First-principles data

1. C14H18N2O5 (P-1): r²SCAN+rVV10 N 2p PDOS per atom integrated over occupied states 3.6, barycentre of the filled part of the N 2p band referenced to the valence band edge Ev -5.87 eV
2. Cs2BaZn3F12 (R-3m): DFT (r2SCAN) F 2p PDOS per atom integrated over occupied states 5.7, fluorine 2p band centre (filled states only, Fermi level at zero) -2.15 eV